{"formula": "wurtzite gallium mononitride", "case": "As atom occupying a Ga lattice site, charge +1, spin 1/2, about C3v symmetry, nucleus: N with 1 As at 1.91 Å and 3 Ga at 1.99 to 2.01 Å, 3.36 Å from the atom with the most spin, mean of 3 alike", "xc": "hybrid DFT (HSE06)", "remark": "this charge is never the stable one", "smallest-magnitude principal value of the ¹⁴N hyperfine tensor [MHz]": 42.5, "¹⁴N HFC principal value Aii (second largest in magnitude) [MHz]": 42.5, "A(¹⁴N) principal value (largest in magnitude) [MHz]": 58.7, "core-polarization correction to the ¹⁴N Fermi-contact hyperfine coupling [MHz]": -4.49}
{"formula": "beta-trisilicon tetranitride", "case": "Pt in an interstitial position, charge +1, spin 1/2, about Ci symmetry, nucleus: N with 3 Si at 1.77 Å and 1 Pt at 2.40 Å, 2.4 Å from the atom with the most spin, mean of 4 alike", "xc": "hybrid DFT (HSE06)", "smallest-magnitude principal value of the ¹⁴N hyperfine tensor [MHz]": 13.7, "¹⁴N HFC principal value Aii (second largest in magnitude) [MHz]": 13.8, "A(¹⁴N) principal value (largest in magnitude) [MHz]": 26.1, "core-polarization correction to the ¹⁴N Fermi-contact hyperfine coupling [MHz]": -3.69}
{"formula": "wurtzite aluminium nitride", "case": "pair made of an O atom occupying a N lattice site and a missing N atom, charge +1, spin 1/2, about Cs symmetry, nucleus: N with 4 Al at 1.88 to 1.90 Å, 3.56 Å from the atom with the most spin, mean of 2 alike", "xc": "hybrid DFT (HSE06)", "smallest-magnitude principal value of the ¹⁴N hyperfine tensor [MHz]": 10.2, "¹⁴N HFC principal value Aii (second largest in magnitude) [MHz]": 10.2, "A(¹⁴N) principal value (largest in magnitude) [MHz]": 14.2, "core-polarization correction to the ¹⁴N Fermi-contact hyperfine coupling [MHz]": -1.01}